gaseous SnCp2, name: bis(cyclopentadienyl)tin
functional: B2GP-PLYP-D3(BJ)//ωB97X-D3(BJ)
remark: not checked against measurements
vertical ionization energy: 7.76 eV
AIE (cation rearranges): 7.32 eV
adiabatic electron affinity including structural rearrangement of the anion: 0.33 eV
vertical electron detachment energy of the rearranged anion: 1.42 eV

gaseous SnEt3, name: triethyltin
functional: ωB97M-V//ωB97X-D3(BJ)
remark: not checked against measurements
vertical ionization energy: 6.97 eV
adiabatic ionization energy (AIE): 6.11 eV
vertical first electron affinity: 0.99 eV
adiabatic electron affinity EA_ad: 1.61 eV
anion VDE: 1.98 eV

gaseous Al(NMe2)2, name: bis(dimethylamido)aluminium
functional: B2GP-PLYP-D3(BJ)//ωB97X-D3(BJ)
remark: not checked against measurements
vertical ionization energy: 7.10 eV
adiabatic ionization energy (AIE): 6.21 eV
vertical first electron affinity: 0.66 eV
adiabatic electron affinity EA_ad: 1.07 eV
anion VDE: 1.40 eV

gaseous SeCl(OiPr), name: chloro(isopropoxo)selenium
functional: B2GP-PLYP-D3(BJ)//ωB97X-D3(BJ)
remark: not checked against measurements
vertical ionization energy: 8.72 eV
vertical first electron affinity: 0.05 eV
adiabatic electron affinity EA_ad: 1.71 eV
anion VDE: 3.40 eV